Computed values

At the r2SCAN with HSE06 band edges + a polaron self-interaction correction level, a F dopant on an O site (F_O) in LiNbO3-type LiO3Ta (remark: this method missed its lab check on levels) shows a zero-phonon line energy E_ZPL for capture of a hole by the defect with charge 0 of 4.92 eV, an E_rel (h⁺ capture at q = 0) of 0.77 eV, an average phonon energy for hole capture in charge state 0 of 90 meV, a lower limit on the Huang–Rhys factor for hole capture by a center of charge 0 of 8.5, a classical barrier for nonradiative hole capture in charge state 0 of 5.58 eV and an emission linewidth at 300 K for hole capture by the 0 charge state of 0.64 eV.

According to DFT-HSE06, a Ni dopant on an Al site (Ni_Al) in AlAs (remark: this method missed its lab check on levels) has a zero-phonon line for electron capture in charge state 0 of 1.55 eV, a Franck-Condon shift dFC for capture of an electron by a center of charge 0 of 0.21 eV, an average vibrational quantum for electron capture by a centre of charge 0 of 31 meV, a lower bound on the HR factor for electron capture at charge 0 of 6.8, a classical electron capture barrier for charge state 0 of 2.13 eV and an emission peak energy for radiative electron capture in charge state 0 of 1.34 eV.

At the r2SCAN with HSE06 band edges level, a Hf dopant on a Be site (Hf_Be) in alpha-BeO (remark: an unsure finite-size correction) shows a zero-phonon line energy E_ZPL for capture of a hole by the defect with charge +1 of 5.84 eV, an E_rel (h⁺ capture at q = +1) of 1.13 eV, an average phonon energy for hole capture in charge state +1 of 104 meV, a lower limit on the Huang–Rhys factor for hole capture by a center of charge +1 of 10.8, a classical barrier for nonradiative hole capture in charge state +1 of 4.94 eV and an emission linewidth at 300 K for hole capture by the +1 charge state of 0.82 eV.

At the DFT-HSE06 level, a Mo dopant on a C site (Mo_C) in 3C-CSi (space group F-43m, #216) shows a zero-phonon line energy E_ZPL for capture of a hole by the defect with charge +1 of 1.18 eV, an E_rel (h⁺ capture at q = +1) of 0.37 eV, an average phonon energy for hole capture in charge state +1 of 66 meV, a lower limit on the Huang–Rhys factor for hole capture by a center of charge +1 of 5.7, a classical barrier for nonradiative hole capture in charge state +1 of 0.43 eV and an emission peak energy for radiative hole capture in charge state +1 of 0.80 eV.

At the DD-RSH-CAM level, a W dopant on an In site (W_In) in bixbyite In2O3 (space group Ia-3, #206) (24d Wyckoff site with 6 oxygen neighbors, average site–O distance 2.19 Å) (remark: a lower state may be missing) shows a zero-phonon line energy E_ZPL for capture of a hole by the defect with charge +2 of 3.14 eV, an E_rel (h⁺ capture at q = +2) of 1.10 eV, an average phonon energy for hole capture in charge state +2 of 76 meV, a lower limit on the Huang–Rhys factor for hole capture by a center of charge +2 of 14.5, a classical barrier for nonradiative hole capture in charge state +2 of 0.94 eV and an emission peak energy for radiative hole capture in charge state +2 of 2.04 eV.

At the DD-RSH-CAM level, a Mo dopant on a Sn site (Mo_Sn) in rutile O2Sn shows a zero-phonon line for electron capture in charge state +2 of 2.33 eV, a Franck-Condon shift dFC for capture of an electron by a center of charge +2 of 0.90 eV, an average vibrational quantum for electron capture by a centre of charge +2 of 84 meV, a lower bound on the HR factor for electron capture at charge +2 of 10.8, a classical electron capture barrier for charge state +2 of 0.57 eV and an emission peak energy for radiative electron capture in charge state +2 of 1.43 eV.

At the DD-RSH-CAM level, a Mo dopant on an Al site (Mo_Al) in Al5O12Y3 garnet (site 16a, first coordination shell 6 × O, average site–O distance 1.92 Å) shows a zero-phonon line energy E_ZPL for capture of a hole by the defect with charge 0 of 4.45 eV, an E_rel (h⁺ capture at q = 0) of 1.19 eV, an average phonon energy for hole capture in charge state 0 of 82 meV, a lower limit on the Huang–Rhys factor for hole capture by a center of charge 0 of 14.5, a classical barrier for nonradiative hole capture in charge state 0 of 2.23 eV and an emission peak energy for radiative hole capture in charge state 0 of 3.26 eV.

At the DFT-HSE06 level, a Fe interstitial defect (Fe_i) in t-O2Zr (remark: a lower state may be missing; this method missed its lab check on levels) shows a zero-phonon line energy E_ZPL for capture of a hole by the defect with charge +1 of 3.40 eV, an E_rel (h⁺ capture at q = +1) of 0.97 eV, an average phonon energy for hole capture in charge state +1 of 63 meV, a classical barrier for nonradiative hole capture in charge state +1 of 1.53 eV, an emission peak energy for radiative hole capture in charge state +1 of 2.44 eV and an emission linewidth at 300 K for hole capture by the +1 charge state of 0.63 eV.

According to DD-RSH-CAM, a Nb dopant on an In site (Nb_In) in AsIn (remark: this method missed its lab check on levels) has a zero-phonon line energy E_ZPL for capture of a hole by the defect with charge 0 of 0.33 eV, an E_rel (h⁺ capture at q = 0) of 0.12 eV, an average phonon energy for hole capture in charge state 0 of 24 meV, a lower limit on the Huang–Rhys factor for hole capture by a center of charge 0 of 5.1, a classical barrier for nonradiative hole capture in charge state 0 of 0.08 eV and an emission peak energy for radiative hole capture in charge state 0 of 0.20 eV.

At the DD-RSH-CAM level, an In dopant on a Ti site (In_Ti) in rutile (O2Ti) (remark: a lower state may be missing; this method missed its lab check on levels) shows a zero-phonon line for electron capture in charge state 0 of 3.26 eV, a Franck-Condon shift dFC for capture of an electron by a center of charge 0 of 1.56 eV, an average vibrational quantum for electron capture by a centre of charge 0 of 57 meV, a lower bound on the HR factor for electron capture at charge 0 of 27.5, a classical electron capture barrier for charge state 0 of 0.46 eV and an emission peak energy for radiative electron capture in charge state 0 of 1.70 eV.

At the DD-RSH-CAM level, a Mo dopant on a Si site (Mo_Si) in zircon-type HfO4Si shows a zero-phonon line for electron capture in charge state +1 of 4.45 eV, a Franck-Condon shift dFC for capture of an electron by a center of charge +1 of 1.24 eV, an average vibrational quantum for electron capture by a centre of charge +1 of 100 meV, a lower bound on the HR factor for electron capture at charge +1 of 12.5, a classical electron capture barrier for charge state +1 of 2.08 eV and an emission peak energy for radiative electron capture in charge state +1 of 3.21 eV.

At the DD-RSH-CAM level, a Co dopant on a Si site (Co_Si) in zinc-blende GeSi (remark: may be too deep; this method missed its lab check on levels) shows a zero-phonon line for electron capture in charge state 0 of 0.68 eV.

At the DD-RSH-CAM level, a Ta dopant on an Al site (Ta_Al) in AlAs4In3 (space group P-43m, #215) (ordered phase of the alloy) shows a zero-phonon line for electron capture in charge state +2 of 0.68 eV, a Franck-Condon shift dFC for capture of an electron by a center of charge +2 of 0.10 eV, an average vibrational quantum for electron capture by a centre of charge +2 of 25 meV, a lower bound on the HR factor for electron capture at charge +2 of 4.1, a classical electron capture barrier for charge state +2 of 0.83 eV and an emission peak energy for radiative electron capture in charge state +2 of 0.58 eV.

According to r2SCAN with HSE06 band edges, interstitial W in Dy2O3 (space group Ia-3) (remark: a lower state may be missing; an unsure finite-size correction; a charge may not be stable) has a zero-phonon line energy E_ZPL for capture of a hole by the defect with charge +2 of 3.13 eV, an E_rel (h⁺ capture at q = +2) of 0.85 eV, an average phonon energy for hole capture in charge state +2 of 56 meV, a lower limit on the Huang–Rhys factor for hole capture by a center of charge +2 of 15.2, a classical barrier for nonradiative hole capture in charge state +2 of 1.52 eV and an emission linewidth at 300 K for hole capture by the +2 charge state of 0.58 eV.

At the DFT-HSE06 level, a Ta dopant on a Hf site (Ta_Hf) in 1T-HfS2 (space group P-3m1, #164) (remark: a charge may not be stable; this method missed its lab check on levels) shows a zero-phonon line energy E_ZPL for capture of a hole by the defect with charge 0 of 1.48 eV, an E_rel (h⁺ capture at q = 0) of 0.32 eV, an average phonon energy for hole capture in charge state 0 of 34 meV, a lower limit on the Huang–Rhys factor for hole capture by a center of charge 0 of 9.4, a classical barrier for nonradiative hole capture in charge state 0 of 1.04 eV and an emission peak energy for radiative hole capture in charge state 0 of 1.16 eV.

According to r2SCAN with HSE06 band edges, a C interstitial defect (C_i) in orthorhombic N5Ta3 (remark: a lower state may be missing) has a zero-phonon line energy E_ZPL for capture of a hole by the defect with charge -2 of 1.67 eV, an E_rel (h⁺ capture at q = -2) of 0.59 eV, an average phonon energy for hole capture in charge state -2 of 55 meV, a lower limit on the Huang–Rhys factor for hole capture by a center of charge -2 of 10.8, a classical barrier for nonradiative hole capture in charge state -2 of 0.49 eV and an emission linewidth at 300 K for hole capture by the -2 charge state of 0.48 eV.

According to r2SCAN with HSE06 band edges, W on La's site in hexagonal La2O3 (space group P-3m1) has a zero-phonon line energy E_ZPL for capture of a hole by the defect with charge +2 of 3.26 eV, an E_rel (h⁺ capture at q = +2) of 1.10 eV, an average phonon energy for hole capture in charge state +2 of 65 meV, a lower limit on the Huang–Rhys factor for hole capture by a center of charge +2 of 16.9, a classical barrier for nonradiative hole capture in charge state +2 of 1.06 eV and an emission linewidth at 300 K for hole capture by the +2 charge state of 0.68 eV.

At the DFT-HSE06 level, a Zn dopant on a Ga site (Zn_Ga) in Al7GaN8 (space group Cm, #8) (ordered phase of the alloy) (remark: a lower state may be missing; not checked against measurements) shows a zero-phonon line for electron capture in charge state 0 of 4.37 eV, a Franck-Condon shift dFC for capture of an electron by a center of charge 0 of 0.62 eV, an average vibrational quantum for electron capture by a centre of charge 0 of 73 meV, a lower bound on the HR factor for electron capture at charge 0 of 8.5, a classical electron capture barrier for charge state 0 of 5.67 eV and an emission peak energy for radiative electron capture in charge state 0 of 3.75 eV.

At the DD-RSH-CAM level, a Sb dopant on a Se site (Sb_Se) in S3SeZn4 (space group P-43m, #215) (ordered phase of the alloy) (remark: this method missed its lab check on levels) shows a zero-phonon line for electron capture in charge state 0 of 1.94 eV, a Franck-Condon shift dFC for capture of an electron by a center of charge 0 of 0.45 eV, an average vibrational quantum for electron capture by a centre of charge 0 of 28 meV, a lower bound on the HR factor for electron capture at charge 0 of 16.3, a classical electron capture barrier for charge state 0 of 1.23 eV and an emission peak energy for radiative electron capture in charge state 0 of 1.49 eV.

According to r2SCAN with HSE06 band edges, a Ti dopant on a Sc site (Ti_Sc) in C-type O3Sc2 (site 8a, first coordination shell 6 × O, average site–O distance 2.12 Å) (remark: this method missed its lab check on levels) has a zero-phonon line energy E_ZPL for capture of a hole by the defect with charge 0 of 3.95 eV, an E_rel (h⁺ capture at q = 0) of 0.91 eV, an average phonon energy for hole capture in charge state 0 of 72 meV, a lower limit on the Huang–Rhys factor for hole capture by a center of charge 0 of 12.7, a classical barrier for nonradiative hole capture in charge state 0 of 2.51 eV and an emission linewidth at 300 K for hole capture by the 0 charge state of 0.64 eV.

At the r2SCAN+rVV10 with HSE06 band edges level, a Zn interstitial defect (Zn_i) in α-As2Te3 (space group C2/m, #12) (remark: a lower state may be missing; this method missed its lab check on levels) shows a zero-phonon line for electron capture in charge state +1 of 0.54 eV, a Franck-Condon shift dFC for capture of an electron by a center of charge +1 of 0.26 eV, an average vibrational quantum for electron capture by a centre of charge +1 of 11 meV, a lower bound on the HR factor for electron capture at charge +1 of 23.3, a classical electron capture barrier for charge state +1 of 0.08 eV and a FWHM at 300 K of the luminescence from electron capture by a centre of charge +1 of 0.27 eV.

At the DFT-HSE06 level, Mn on Si's site in alpha-Si3N4 (space group P31c) (on the 6c site with 4 N neighbours at a mean 1.74 Å) (remark: this method missed its lab check on levels) shows a zero-phonon line energy E_ZPL for capture of a hole by the defect with charge -2 of 3.31 eV, an E_rel (h⁺ capture at q = -2) of 0.86 eV, an average phonon energy for hole capture in charge state -2 of 95 meV, a lower limit on the Huang–Rhys factor for hole capture by a center of charge -2 of 9.0, a classical barrier for nonradiative hole capture in charge state -2 of 1.75 eV and an emission peak energy for radiative hole capture in charge state -2 of 2.45 eV.

At the DD-RSH-CAM level, interstitial Ag in MgO (space group Fm-3m) (remark: a lower state may be missing; this method missed its lab check on levels) shows a zero-phonon line for electron capture in charge state +2 of 6.54 eV, a Franck-Condon shift dFC for capture of an electron by a center of charge +2 of 1.49 eV, an average vibrational quantum for electron capture by a centre of charge +2 of 72 meV, a classical electron capture barrier for charge state +2 of 4.27 eV, an emission peak energy for radiative electron capture in charge state +2 of 5.05 eV and a FWHM at 300 K of the luminescence from electron capture by a centre of charge +2 of 0.82 eV.

At the r2SCAN with HSE06 band edges + a polaron self-interaction correction level, a Be dopant on a Si site (Be_Si) in N2OSi2 (space group Cmc21, #36) (remark: an unsure finite-size correction; a charge may not be stable) shows a zero-phonon line for electron capture in charge state -1 of 3.97 eV, a Franck-Condon shift dFC for capture of an electron by a center of charge -1 of 1.03 eV, an average vibrational quantum for electron capture by a centre of charge -1 of 100 meV, a lower bound on the HR factor for electron capture at charge -1 of 10.3, a classical electron capture barrier for charge state -1 of 2.09 eV and a FWHM at 300 K of the luminescence from electron capture by a centre of charge -1 of 0.77 eV.

According to r2SCAN with HSE06 band edges, a Ti dopant on a Nb site (Ti_Nb) in B-Nb2O5 (remark: this method missed its lab check on levels) has a zero-phonon line for electron capture in charge state 0 of 3.15 eV, a Franck-Condon shift dFC for capture of an electron by a center of charge 0 of 0.99 eV, an average vibrational quantum for electron capture by a centre of charge 0 of 57 meV, a lower bound on the HR factor for electron capture at charge 0 of 17.4, a classical electron capture barrier for charge state 0 of 1.17 eV and a FWHM at 300 K of the luminescence from electron capture by a centre of charge 0 of 0.63 eV.

At the DD-RSH-CAM level, Ag on Al's site in InAl3P4 (space group P-43m) (an ordered alloy) shows a zero-phonon line for electron capture in charge state -1 of 1.26 eV, a Franck-Condon shift dFC for capture of an electron by a center of charge -1 of 0.18 eV, an average vibrational quantum for electron capture by a centre of charge -1 of 34 meV, a lower bound on the HR factor for electron capture at charge -1 of 5.3, a classical electron capture barrier for charge state -1 of 1.60 eV and an emission peak energy for radiative electron capture in charge state -1 of 1.08 eV.

According to DFT-HSE06, a Mo interstitial defect (Mo_i) in O6Pb2TiZr (space group R3m, #160) (remark: a lower state may be missing; this method missed its lab check on levels) has a zero-phonon line energy E_ZPL for capture of a hole by the defect with charge +3 of 1.97 eV, an E_rel (h⁺ capture at q = +3) of 1.09 eV, an emission peak energy for radiative hole capture in charge state +3 of 0.89 eV and an emission linewidth at 300 K for hole capture by the +3 charge state of 0.69 eV.

At the r2SCAN+rVV10 with HSE06 band edges level, a Ti interstitial defect (Ti_i) in h-BN (space group P63/mmc, #194) (remark: a lower state may be missing) shows a zero-phonon line energy E_ZPL for capture of a hole by the defect with charge 0 of 3.88 eV, an E_rel (h⁺ capture at q = 0) of 0.48 eV, an average phonon energy for hole capture in charge state 0 of 106 meV, a lower limit on the Huang–Rhys factor for hole capture by a center of charge 0 of 4.6, a classical barrier for nonradiative hole capture in charge state 0 of 5.96 eV and an emission linewidth at 300 K for hole capture by the 0 charge state of 0.54 eV.

At the DFT-HSE06 level, a Fe dopant on an Al site (Fe_Al) in alpha-AlF3 (remark: this method missed its lab check on levels) shows a zero-phonon line energy E_ZPL for capture of a hole by the defect with charge -1 of 6.52 eV, an E_rel (h⁺ capture at q = -1) of 1.48 eV, an average phonon energy for hole capture in charge state -1 of 80 meV, a lower limit on the Huang–Rhys factor for hole capture by a center of charge -1 of 18.4, a classical barrier for nonradiative hole capture in charge state -1 of 4.31 eV and an emission peak energy for radiative hole capture in charge state -1 of 5.04 eV.

According to DD-RSH-CAM, a Li dopant on a Mg site (Li_Mg) in normal spinel Al2MgO4 (remark: a lower state may be missing; this method missed its lab check on levels) has a zero-phonon line for electron capture in charge state 0 of 6.66 eV, a Franck-Condon shift dFC for capture of an electron by a center of charge 0 of 1.86 eV, an average vibrational quantum for electron capture by a centre of charge 0 of 77 meV, a lower bound on the HR factor for electron capture at charge 0 of 24.2, a classical electron capture barrier for charge state 0 of 3.08 eV and an emission peak energy for radiative electron capture in charge state 0 of 4.79 eV.

At the DD-RSH-CAM level, a Co dopant on an Al site (Co_Al) in Al3N4Y (space group Cm, #8) (ordered alloy, Wyckoff position 2a, coordinated by 4 N at an average distance of 1.96 Å) (remark: this method missed its lab check on levels) shows a zero-phonon line for electron capture in charge state 0 of 2.80 eV, a Franck-Condon shift dFC for capture of an electron by a center of charge 0 of 0.83 eV, an average vibrational quantum for electron capture by a centre of charge 0 of 76 meV, a lower bound on the HR factor for electron capture at charge 0 of 10.9, a classical electron capture barrier for charge state 0 of 1.17 eV and an emission peak energy for radiative electron capture in charge state 0 of 1.97 eV.

According to DD-RSH-CAM, a Zn interstitial defect (Zn_i) in CuAu-I AlAs2Ga (ordered phase of the alloy) (remark: a lower state may be missing; a charge may not be stable; this method missed its lab check on levels) has a zero-phonon line energy E_ZPL for capture of a hole by the defect with charge +1 of 1.20 eV, an E_rel (h⁺ capture at q = +1) of 0.11 eV, an emission peak energy for radiative hole capture in charge state +1 of 1.09 eV and an emission linewidth at 300 K for hole capture by the +1 charge state of 0.17 eV.